crystal	functional	remark	result
cubic ZrIr3(100) deposited on fcc Cu(100), fit 2	r2SCAN+rVV10	-	work of separation 3.43 J/m²; shortest distance across 2.41 Å; contact potential 0.531 eV
tetragonal Nb3Si2(100) deposited on tetragonal AgInS2(110)	r2SCAN+rVV10	this method failed a lab check: work of separation	work of separation 2.57 J/m²